| Compound | Space group | System | Theory | Remark | Result |
|---|---|---|---|---|---|
| Ag3LiCl4 | I-42m | (100) surface, 5.8 Å thick film | hybrid DFT (HSE06) | - | E_surf 0.30 J/m² |
| Y6Si2SbTe3 | P-1 | neutral Sb on the Si site, 36-atom supercell | DFT (r2SCAN) | - | D(E) averaged from about 0.4 eV below to about 0.4 eV above E_F 0.264 states/eV per atom |
| Ba3SiO5 | I4/mcm | Cd substitutional on Si, on 1 of 4 sublattice sites | DFT (r2SCAN) | - | substitution energy E_sub 10.67 eV |
| LiNbO3-type ULiO3 | - | Na substitutional on Li, on 1 of 8 sublattice sites | DFT (r2SCAN) | - | total spin magnetic moment of the cell 8.001 μB; maximum atom-resolved spin moment 1.096 μB |
| K2NiF4-type ZrBa2O4 | - | Na substitutional on Ba, on 1 of 10 sublattice sites | r²SCANh | doubtful | total spin magnetic moment of the cell 1 μB |
| AlGa2InS6 | C2/c | - | DFT (PBEsol) | without LO-TO splitting | highest optical phonon frequency at Γ 389 cm^-1 |
| SnPt2Sb3 | Pm | - | PET-MAD-S 1.6 (machine-learned potential) | - | G_VRH 42.72 GPa; isotropic Young's modulus in the Voigt–Reuss–Hill (VRH) scheme 110.9 GPa; ν (Hill average) 0.298 |
| Pb2Ti6O | P-3m1 | - | r²SCAN+rVV10 | - | formation energy from the elements -0.81 eV atom⁻¹ |
| BiGaSr4 | C2/c | Pb substitutional on Bi, on 1 of 4 sublattice sites | r²SCAN+SOC | doubtful: it includes the strain energy of another functional's geometry | substitution energy E_sub 0.62 eV |
| IrGe | Pnma | (100) surface, 8.3 Å thick film | DFT-LDA | - | D(E) averaged from about 0.2 eV below to about 0.2 eV above E_F 0.699 states/eV per atom |
| TiHf2Se3Te3 | P3m1 | P substitutional on Te (site 3 of 3), on 1 of 12 sublattice sites | r²SCAN-L | - | D(E) averaged from about 0.4 eV below to about 0.4 eV above E_F 0.211 states/eV per atom |
| W4VTa | P4/mmm | neutral Ta on the vanadium site, 24-atom supercell | hybrid DFT (HSE06) | - | D(E) averaged from about 0.4 eV below to about 0.4 eV above E_F 0.400 states/eV per atom |
| YI3 | - | La substituting for Y in a sheet, 1 in 8 | DFT (r2SCAN) | - | E_vac − E_CBM 3.46 eV |
| ZnLa2Ca | P4mm | (110) surface, 12.9 Å thick film | DFT (r2SCAN) | - | average nearest-neighbor distance 3.160 angstrom; slab thickness between the outermost nuclei 10.51 angstrom; shortest interatomic distance 3.048 angstrom |
| Ba4NaB3N6 | Im-3m | Sr substitutional on Ba, on 1 of 16 sublattice sites | DFT (r2SCAN) | - | calculated maximum gap around the Fermi energy 2.591 eV; calculated gap between the highest occupied and lowest unoccupied levels 2.591 eV |
| Ba2Mg6In | C2/m | - | HISS | doubtful | D(E) averaged from about 0.2 eV below to about 0.2 eV above E_F 0.449 states/eV per atom |
| RuCo3Zr4Si4 | P-1 | - | DFT (r2SCAN) | - | formation energy from the elements -0.81 eV atom⁻¹ |
| Ta7Mo | Im-3m | - | DFT (r2SCAN) | - | D(E) averaged from about 0.4 eV below to about 0.4 eV above E_F 1.161 states/eV per atom |
| Sr5CaO6 | C2/m | P substituting for O (site 2 of 2), 1 in 24 | hybrid DFT (HSE06) | - | lattice parameter along the a axis 6.316 angstrom; cell length b 10.90 angstrom; c lattice constant 6.309 angstrom; average of the 6 shortest interatomic distances from the doping site 2.795 angstrom; lattice volume change on a per-atom basis 3.003 % |
| InAuTe2 | Pccm | free-standing 2D crystal, 1L | TASK | - | E_vac − E_CBM 3.46 eV |
| Cu3Pt | Pm-3m | Hf substitutional on Cu, on 1 of 24 sublattice sites | r²SCAN+SOC | doubtful: it includes the strain energy of another functional's geometry | substitution energy E_sub -1.85 eV |
| Al4Ru5W | P4/mmm | - | DFT (PBEsol) | - | D(E) averaged from about 0.2 eV below to about 0.2 eV above E_F 0.728 states/eV per atom; G_VRH 111.8 GPa; isotropic Young's modulus in the Voigt–Reuss–Hill (VRH) scheme 289.5 GPa; elastic modulus C11 338.9 GPa; elastic modulus C12 167.8 GPa; elastic modulus C13 186.8 GPa |
| SiCO4 | P1 | - | SevenNet-0 (machine-learned potential) | - | compression modulus 59 GPa |
| Sc3YSb4 | Cmmm | Ca substitutional on Sc (site 1 of 2), on 1 of 12 sublattice sites | DFT (r2SCAN) | - | substitution energy E_sub 0.50 eV |